* Lu3Y2LaN6 (space group C2/m, #12): TASK (remark: doubtful) electron effective mass 0.25 electron masses
* Re2S3Se (space group P-1): rev-vdW-DF2 electron effective mass 0.63 electron masses
* PbK2Ge2Se4 (space group C2/m, #12): r2SCAN electron effective mass 0.30 electron masses
* AlAsSiS (space group P3m1, #156), two-dimensional (2D) nanosheet, number of layers: 2: MS-PBEl electron effective mass 0.73 electron masses
* MgTa2Se2S2 (space group Pnnm): MS2 (remark: doubtful) electron effective mass 0.68 electron masses
* SnSe (space group P21/m, #11): r2SCAN+rVV10 electron effective mass 0.19 electron masses
* MnFrBr3 (space group P63/mmc, #194): PBEsol (remark: not the ground state) electron effective mass 1.38 electron masses
* GaInSSe (space group P2/m, #10): HSE06 electron effective mass 0.32 electron masses
* Mo2HfO8 (space group Pmn21, #31): r2SCAN electron effective mass 0.94 electron masses
* InSiS3, sheet: HSE06 electron effective mass 0.27 electron masses
* AgAlSiTe3Se (space group P1): r2SCAN electron effective mass 0.55 electron masses
* ScAlAs2S8 (space group P-4): HSE06 electron effective mass 0.72 electron masses
* SnGeS2Se2 (space group P21/m), sheet, 3 layers: HSE06 (remark: doubtful) electron effective mass 0.30 electron masses
* SnGeSiO6 (space group P312, #149): r2SCAN electron effective mass 0.28 electron masses
* Cs2SnCl4I2 (space group I4/mmm): PBEsol electron effective mass 0.38 electron masses
* CdI2 (space group P-3m1, #164), two-dimensional (2D) nanosheet, layer number N = 1: mBEEF electron effective mass 0.51 electron masses
* ordered Al0.5Ga3.5C3 (space group Pm, #6): HLE16 (remark: doubtful) electron effective mass 0.27 electron masses
* ScInAl2N4 (space group C2/m): r2SCAN electron effective mass 0.60 electron masses
* SrGeF6 (space group Fm-3m, #225): PBEsol electron effective mass 0.66 electron masses
* BaGeP2 (space group I-42d): LDA electron effective mass 0.34 electron masses
* ZnBeTe2 (space group Pmc21, #26): WC electron effective mass 0.32 electron masses
* Na4H4ClF7 (space group Cm, #8): r2SCAN electron effective mass 0.55 electron masses
* Zr3Al4O12 (space group R-3, #148): r2SCAN electron effective mass 1.48 electron masses
* Mg2CaAsP (space group Cmmm, #65): r2SCAN (remark: doubtful) electron effective mass 0.31 electron masses